- amorphous-phase InGaZnO4, Zn atom (bonded to 4 O; 2.62 Å from the defect) at an O vacancy holding one H (charge +1; as H on metal; the missing O was bonded to 1 Ga and 3 Zn; nearest metals Zn at 1.8 Å, Zn at 1.9 Å, Zn at 2.6 Å, Ga at 3.0 Å and In at 3.4 Å): r2SCAN (remark: such values missed their lab check; a learned potential made the glass) ⁶⁷Zn NMR quadrupolar coupling parameter C_Q -22.6 MHz, quadrupolar asymmetry parameter η_Q 0.89
- amorphous SiO2 with 4.1 OH per nm², reaction [C2F3O2]* + Hf(NMe2)4 → NMe2* + [C2F3O2]Hf(NMe2)3 (Hf(NMe2)4 = tetrakis(dimethylamido)hafnium) at a full inhibitor layer of CF3COOH (bound by CF3COOH + OH* → C2O2F3* + H2O; 3.4 per nm²), 1.45 nm² cell, gas at 10 Pa: transition-state theory on rev-vdW-DF2//r²SCAN+rVV10 (remark: not checked against measurements; a higher saddle may lie on the way; from a constrained structure, not a true saddle; one patch of a glass that a learned potential made; the by-product is still bonded; the slab has a lower form; with estimated vibrations) log10(k_rev/s⁻¹) at 250 °C 9.0